First-principles data

r2SCAN+U run on MnHf₄P₆O₂₄ (space group R-3) finished: effective density of states in the valence band at room temperature = 5.6e+20 cm^-3, ΔE to next VB (same spin) = 0.00 eV, splitting between the highest spin-up and highest spin-down valence states = 0.00 eV